Calculated properties

We ran PBE0-D3(BJ)/SMD//B3LYP-D4 on the breaking of the Ga-N bond in a cluster model of GaN, Ga(OH)F(H₂O)-NHGa(OH)₂(H₂O), on reaction with HF in the aqueous phase (3 additional explicit water molecules, 1 M etchant, pathway in which the metal first binds the incoming group) (remark: this method missed its lab check; the change with temperature is unreliable; the metal has fewer neighbors than in many solids, so may react far more easily than its film; the metal may hold too few waters; ωB97M-V's barriers on metals are below measured ones; forms with a further bridge, which can be much lower, were left out) and found that its log10 of the pseudo-first-order Eyring rate constant per bond in s⁻¹ at 80 °C and 1 mol/L etchant is 3.7. We ran ωB97M-V/C-PCM//B3LYP-D4 on the aqueous oxidation of the Ge-Ge bond of GeH3-GeH3 (a cluster model of germanium) by H2O2 with HCl (1 mol dm⁻³ preassociated etchant, 3 further water molecules treated explicitly, oxidation in one elementary step) (remark: this method missed its lab check; the change with temperature is unreliable; probably too high, as this functional overestimates saddles with a long O-O bond; ωB97M-V's barriers for Ge and SiGe are far above those from measured etch rates) and found that its common logarithm of the transition-state theory (TST) rate per bond per second with 1 molar pre-associated etchant at 80 °C is -10.9. We ran PBE0-D3(BJ)/SMD//B3LYP-D4 on Ti–N bond breaking by HF₂⁻(aq) in the Ti(OH)₃-NHTi(OH)₃ cluster model of an oxidized Ti nitride surface (3 additional explicit water molecules, 1 M etchant, pathway in which the metal first binds the incoming group) (remark: this method missed its lab check; the change with temperature is unreliable; the metal has fewer neighbors than in many solids, so may react far more easily than its film; the metal may hold too few waters; ωB97M-V's barriers on metals are below measured ones; forms with a further bridge, which can be much lower, were left out) and found that its log10 of the pseudo-first-order Eyring rate constant per bond in s⁻¹ at 80 °C and 1 mol/L etchant is 11.0. When the aqueous oxidation of the Ge-Si bond of Ge(SiH3)(OH)2-SiH3 (a cluster model of SiGe) by H2O2 (no further explicit waters, etchant at 1 mol/L, multistep oxidation) is calculated with r²SCAN-D4/SMD//B3LYP-D4 (remark: this method missed its lab check; the change with temperature is unreliable; ωB97M-V's barriers for Ge and SiGe are far above those from measured etch rates), the log10 of the pseudo-first-order Eyring rate constant per bond in s⁻¹ at 80 °C and 1 mol/L etchant is -3.6. We ran PBE0-D3(BJ)/SMD//B3LYP-D4 on the aqueous cleavage of the Si-Si bond of Si(OH)₂-Si on an edge of a ten-atom silicon cage capped with H, as on a (100) face (a cluster model of silicon), by F⁻ with NH₄⁺ (with 3 extra water molecules treated explicitly, 1 mol L⁻¹ preassembled etchant, via an associative pathway) (remark: this method missed its lab check; the change with temperature is unreliable) and found that its common logarithm of the transition-state theory (TST) rate per bond per second with 1 molar pre-associated etchant at 80 °C is 5.6. When Si–Si bond rupture in aqueous medium with F⁻ as the etching species (silicon represented by the cluster Si(SiH₃)(OH)₂–SiH₃) (no additional explicit waters, 1 M etchant, associative pathway) is calculated with DLPNO-CCSD(T)/CBS//B3LYP-D4 plus ωB97M-V/SMD solvation (remark: this method missed its lab check; the change with temperature is unreliable; with so few waters the barrier may be far off), the log10 of the pseudo-first-order Eyring rate constant per bond in s⁻¹ at 80 °C and 1 mol/L etchant is 9.9. When hydrolytic Si–O bond cleavage in the tin silicate cluster SiF₃-OSn(OH)₃ with aqueous H₃O⁺ as the acid (3 added explicit waters, c(etchant) = 1 mol/L, along the associative path) is calculated with PBE0-D3(BJ)/SMD//B3LYP-D4 (remark: this method missed its lab check; the change with temperature is unreliable; a structure keeps a stray imaginary mode; the metal has fewer neighbors than in many solids, so may react far more easily than its film; the metal may hold too few waters; forms with a further bridge, which can be much lower, were left out), the log10 of the pseudo-first-order Eyring rate constant per bond in s⁻¹ at 80 °C and 1 mol/L etchant is 6.6 and the log10 of the pseudo-first-order Eyring rate constant per bond in s⁻¹ at 160 °C and 1 mol/L etchant is 6.7. When aqueous-phase rupture of the Zr–N linkage in ZrF₃-NHZr(OH)₃, a molecular model of surface-oxidised zirconium nitride, by water alone (hydrolytic cleavage in neat water with 3 additional explicit waters) is calculated with LC-ωPBE-D3(BJ)/SMD//B3LYP-D4 (remark: this method missed its lab check; the change with temperature is unreliable; the metal has fewer neighbors than in many solids, so may react far more easily than its film; the metal may hold too few waters; ωB97M-V's barriers on metals are below measured ones; forms with a further bridge, which can be much lower, were left out), the log₁₀(k_TST/s⁻¹) per bond (pure H₂O, 80 °C) is 3.9 and the log₁₀(k_TST/s⁻¹) per bond (pure H₂O, 160 °C) is 5.6.